Simulation summary

r2SCAN run on hexagonal InRuMg2 (P6_3/mmc) finished: electronic DOS in a window of about ±0.2 eV centered on the Fermi energy = 0.518 states/eV per atom
r²SCAN+rVV10 run on orthorhombic Co5Ta(1 0 0) slab (Cmmm), 7.1 Å film finished: electronic DOS in a window of about ±0.2 eV centered on the Fermi energy = 0.728 states/eV per atom, spin polarization ratio near the Fermi energy = -20.17 %, maximum local spin moment = 1.971 μ_B
r2SCAN run on rhombohedral Cr2Ti2C3N(11-20) slab (R-3m), 4.4 Å film finished: electronic DOS in a window of about ±0.2 eV centered on the Fermi energy = 0.637 states/eV per atom
r²SCAN+SOC run on tetragonal InCuPt2(1 0 0) slab (I4/mmm), 6.0 Å film finished: electronic DOS in a window of about ±0.2 eV centered on the Fermi energy = 0.376 states/eV per atom
r2SCAN run on GaV2C MAX phase(11-20) slab, 7.3 Å film finished: electronic DOS in a window of about ±0.2 eV centered on the Fermi energy = 0.588 states/eV per atom
N12 run on Ti2Ru3Al (P4/mmm), (101) surface, 8.6 Å film finished: electronic DOS in a window of about ±0.2 eV centered on the Fermi energy = 0.482 states/eV per atom
PBEsol run on tetragonal Pt8Ir(1 1 0) slab (I4/mmm), 17.6 Å film finished: electronic DOS in a window of about ±0.2 eV centered on the Fermi energy = 1.765 states/eV per atom
PBEsol+D3(BJ)-ATM run on tetragonal U2N2Te(1 0 1) slab (I4/mmm), 11.0 Å film finished: electronic DOS in a window of about ±0.2 eV centered on the Fermi energy = 1.654 states/eV per atom, spin polarization ratio near the Fermi energy = 97.77 %, maximum local spin moment = 1.496 μ_B
PBEsol run on orthorhombic SnIn2PdPt2Y3(0 1 0) slab (Amm2), 19.9 Å film (remark: doubtful) finished: electronic DOS in a window of about ±0.2 eV centered on the Fermi energy = 0.570 states/eV per atom
EV93 run on hexagonal WTa2N3 (P-6m2) finished: electronic DOS in a window of about ±0.2 eV centered on the Fermi energy = 0.370 states/eV per atom
PBEsol run on monoclinic NiPd2VGe2(1 0 0) slab (P2_1/m), 18.6 Å film finished: electronic DOS in a window of about ±0.2 eV centered on the Fermi energy = 0.668 states/eV per atom
HSE06 run on hexagonal Ga3PdCa3Ge2(10-10) slab (P-62m), 17.9 Å film finished: electronic DOS in a window of about ±0.2 eV centered on the Fermi energy = 0.366 states/eV per atom